Computed values

[PW91] orthorhombic MgN2Si [Pna21, no. 33], (100) surface, 13.3 Å thick film: conduction band minimum below the vacuum level = 2.6 eV
[PBE] GaSb, (110) thin film, approximately 9 Å thick, with As on the outermost Sb sites: conduction band minimum below the vacuum level = 3.9 eV